First-principles data

PBE0-D3(BJ) run on gaseous Pd(allyl)2 finished: shortest Pd-C distance, centre to ligand = 2.126 Å, maximum Pd-C distance between the central atom and its ligands = 2.170 Å, intrinsic atomic orbital (IAO) charge of the central Pd atom = 0.62 e, q(Pd) of the central atom from Bader analysis = 0.33 e